Simulation summary

- beta-Ga2O3 (C2/m), N on O's site next to Zn on Ga's site, charge +2, spin 1, on the Ga site with 4 O at a mean 1.84 Å and the O site with 3 Ga at a mean 1.91 Å, about C1 symmetry: r2SCAN on HSE06 geometries (remark: such values missed their lab check; the ground state is unsure; not corrected for spin contamination) ZFS parameter D (spin-spin only) 37050 MHz, absolute value of the rhombic ZFS parameter E (spin-spin part) 167 MHz
- 4H-CSi (P6₃mc), calcium on the silicon site, 4H polytype, charge state 0, S = 1, at the quasi-cubic Si site, approximately Cs symmetry: PBEsol on HSE06 geometries (remark: such values missed their lab check; not corrected for spin contamination) ZFS parameter D (spin-spin only) 1261 MHz, absolute value of the rhombic ZFS parameter E (spin-spin part) 339 MHz
- C (Fd-3m), beryllium at a substitutional site, defect charge 0, total spin 1, approximate point group Cs: PBEsol on HSE06 geometries (remark: such values missed their lab check; not corrected for spin contamination) ZFS parameter D (spin-spin only) 1540 MHz, absolute value of the rhombic ZFS parameter E (spin-spin part) 416 MHz